amorphous SiO₂ surface model (OH coverage = 4.1 nm⁻²), band of the O-H stretch of OH bonded to Si (2 modes per cell) at the reacting site before the step O-H* + Si(nPr)Cl3 → O-Si(nPr)Cl2* + HCl, simulation cell of 1.5 nm²
functional: rev-vdW-DF2
remark: not checked against measurements; one small patch, and a learned potential made the glass
surface-normal component of the infrared intensity per cell: 61 km/mol